DFT results

- BaAgP3O9 (P-6c2, #188), gap: G0W0: the Bethe-Salpeter equation (on r2SCAN's bands) BSE binding energy of the lowest singlet exciton 1.713 eV, energy of the first non-dark singlet exciton relative to the lowest singlet 1365 meV, E(S1) − E(T1) 397.7 meV